Calculated properties

Na3V2O5 (space group P-1) / r2SCAN / calculated density 3.88 g/cm³ / energy relative to the most stable decomposition products 79 meV/atom / E_coh 4.97 eV/atom / N(EF) 0.18 per eV per atom
B₉O (space group No. 12) / HSE06 / theoretical direct gap Eg^dir 3.46 eV
NaFePd2O6 (space group P21/m) / r2SCAN+U / V/N 13.2 A^3/atom
K6Te5 (space group P31m) / PBE / V/N 46.3 A^3/atom